Compound, Symmetry, System, Theory, Remark, Result
diamond cubic elemental silicon, Fd-3m, "Ru_Si center, most stable geometry for each charge state", r²SCAN, -, "elastic dipole P at charge 0, with P_ij = P δ_ij (positive for expansion of the host) -1.7 eV"
B2 RuAl, Pm-3m, Sc on Ru's site, r²SCAN, not checked against measurements, "principal value of the isotropic elastic dipole tensor, P (positive = expansive) 12.2 eV"